Simulation summary

Q: What does PET-OMat-S (machine-learned potential) give for HfSi3C4 (P3m1)?
A: The ΔHf is -0.11 eV atom⁻¹.